| Crystal | System | Functional | Remark | Result |
|---|---|---|---|---|
| single N-for-O substitution in an amorphous oxide with cation composition In:Ga:Zn = 3:2:1 | at an O site originally bonded to Ga at 1.88 Å, Zn at 1.98 Å, In at 2.36 Å, In at 2.58 Å | DD-PBE0 | a learned potential made the glass; not checked against measurements, and a related check on crystals missed; one site in one model | reaction energy ΔE for V_O (charge 0) + ½N2 → filled site (charge -1) with E_F at the conduction band minimum (negative if favourable) -1.12 eV; reaction energy ΔE for V_O (charge +2) + ½N2 → filled site (charge -1) with E_F at the conduction band minimum (negative if favourable) -1.83 eV |
| F on O's site in amorphous In-Ga-Zn oxide (In:Ga:Zn = 2:1:3) | at an O site originally bonded to Zn at 1.98 Å, Zn at 2.08 Å, In at 2.17 Å, In at 2.22 Å | DFT-HSE06 | a learned potential made the glass; not checked against measurements; one site in one model | reaction energy ΔE for V_O (charge 0) + ½F2 → filled site (charge +1) with E_F at the conduction band minimum (negative if favourable) -5.01 eV; reaction energy ΔE for V_O (charge +2) + ½F2 → filled site (charge +1) with E_F at the conduction band minimum (negative if favourable) -4.68 eV |
| Cl on O's site in amorphous In-Ga oxide (In:Ga = 1:2) | at an O site originally bonded to Ga at 1.94 Å, Ga at 1.97 Å, In at 2.19 Å | DFT-HSE06 | a learned potential made the glass; not checked against measurements; one site in one model | reaction energy ΔE for V_O (charge 0) + ½Cl2 → filled site (charge +1) with E_F at the conduction band minimum (negative if favourable) -2.42 eV; reaction energy ΔE for V_O (charge +2) + ½Cl2 → filled site (charge +1) with E_F at the conduction band minimum (negative if favourable) -1.69 eV |
| substitutional F on the O site in amorphous In-Ga-O (In:Ga = 1:5) | at an O site originally bonded to Ga at 1.84 Å, Ga at 1.87 Å, In at 2.09 Å | DFT-r2SCAN | a learned potential made the glass; not checked against measurements; one site in one model; includes a lasting rearrangement of the glass | reaction energy ΔE for V_O (charge 0) + ½F2 → filled site (charge +1) with E_F at the conduction band minimum (negative if favourable) -4.51 eV; reaction energy ΔE for V_O (charge +2) + ½F2 → filled site (charge +1) with E_F at the conduction band minimum (negative if favourable) -5.37 eV |
| substitutional N on the O site in amorphous In-Ga-O (In:Ga = 1:1) | at an O site originally bonded to In at 2.05 Å, In at 2.06 Å, In at 2.09 Å | HSE06 (relaxed in HSE06) | a learned potential made the glass; not checked against measurements, and a related check on crystals missed; one site in one model | reaction energy ΔE for V_O (charge 0) + ½N2 → filled site (charge -1) with E_F at the conduction band minimum (negative if favourable) 1.15 eV; reaction energy ΔE for V_O (charge +2) + ½N2 → filled site (charge -1) with E_F at the conduction band minimum (negative if favourable) -0.12 eV |
| substitutional N on the O site in amorphous In-Ga-O (In:Ga = 3:1) | at an O site originally bonded to In at 2.13 Å, In at 2.21 Å, In at 2.31 Å, In at 2.64 Å | HSE06 (relaxed in HSE06) | a learned potential made the glass; not checked against measurements, and a related check on crystals missed; one site in one model | reaction energy ΔE for V_O (charge 0) + ½N2 → filled site (charge -1) with E_F at the conduction band minimum (negative if favourable) 0.92 eV; reaction energy ΔE for V_O (charge +2) + ½N2 → filled site (charge -1) with E_F at the conduction band minimum (negative if favourable) 2.06 eV |
| single Cl-for-O substitution in an amorphous oxide with cation composition In:Ga:Zn = 2:1:1 | mean over sites | HISS | a learned potential made the glass; not checked against measurements | reaction energy ΔE for V_O (charge 0) + ½Cl2 → filled site (charge +1) with E_F at the conduction band minimum (negative if favourable) -1.61 eV; reaction energy ΔE for V_O (charge +2) + ½Cl2 → filled site (charge +1) with E_F at the conduction band minimum (negative if favourable) -2.49 eV |
| nitrogen incorporated in place of oxygen in the amorphous InGaZnO4 network | mean over 3 sites with 2 In + 1 Ga + 1 Zn around the replaced O | DFT-HSE06 | a learned potential made the glass; not checked against measurements, and a related check on crystals missed | reaction energy ΔE for V_O (charge 0) + ½N2 → filled site (charge -1) with E_F at the conduction band minimum (negative if favourable) 0.25 eV; reaction energy ΔE for V_O (charge +2) + ½N2 → filled site (charge -1) with E_F at the conduction band minimum (negative if favourable) 0.07 eV |
| single F-for-O substitution in an amorphous oxide with cation composition In:Ga:Zn = 2:3:1 | at an O site originally bonded to In at 2.05 Å, In at 2.08 Å, In at 2.11 Å | DFT-r2SCAN | a learned potential made the glass; not checked against measurements; one site in one model | reaction energy ΔE for V_O (charge 0) + ½F2 → filled site (charge +1) with E_F at the conduction band minimum (negative if favourable) -4.71 eV; reaction energy ΔE for V_O (charge +2) + ½F2 → filled site (charge +1) with E_F at the conduction band minimum (negative if favourable) -4.42 eV |
| F on O's site in amorphous Ga-Zn oxide (Ga:Zn = 1:2) | at an O site originally bonded to Ga at 1.89 Å, Zn at 1.96 Å, Zn at 2.01 Å, Zn at 2.02 Å | DD-PBE0 | a learned potential made the glass; not checked against measurements; one site in one model | reaction energy ΔE for V_O (charge 0) + ½F2 → filled site (charge +1) with E_F at the conduction band minimum (negative if favourable) -3.87 eV; reaction energy ΔE for V_O (charge +2) + ½F2 → filled site (charge +1) with E_F at the conduction band minimum (negative if favourable) -5.40 eV |
| substitutional Cl on the O site in amorphous Ga-Zn-O (Ga:Zn = 5:1) | at an O site originally bonded to Ga at 1.84 Å, Ga at 1.92 Å, Ga at 1.96 Å | HSE06 (relaxed in HSE06) | a learned potential made the glass; not checked against measurements; one site in one model | reaction energy ΔE for V_O (charge 0) + ½Cl2 → filled site (charge +1) with E_F at the conduction band minimum (negative if favourable) -1.32 eV; reaction energy ΔE for V_O (charge +2) + ½Cl2 → filled site (charge +1) with E_F at the conduction band minimum (negative if favourable) -1.66 eV |
| single F-for-O substitution in an amorphous oxide with cation composition In:Ga:Zn = 1:2:1 | at an O site originally bonded to Zn at 1.99 Å, In at 2.16 Å, Ga at 2.18 Å, In at 2.23 Å | DFT-HSE06 | a learned potential made the glass; not checked against measurements; one site in one model | reaction energy ΔE for V_O (charge 0) + ½F2 → filled site (charge +1) with E_F at the conduction band minimum (negative if favourable) -4.59 eV; reaction energy ΔE for V_O (charge +2) + ½F2 → filled site (charge +1) with E_F at the conduction band minimum (negative if favourable) -5.38 eV |